First-principles data

Task: estimate the PBEsol with spin–orbit coupling result for Ta4CuGe (I422).
Answer: resistivity at 300 K with current parallel to a 56 μΩ-cm and ρ_c(300 K) 28 μΩ-cm

Task: estimate the DFT-r2SCAN result for orthorhombic LaSi3N5 (No. 19) (remark: without LO-TO splitting).
Answer: highest optical phonon frequency at Γ 1195 cm-1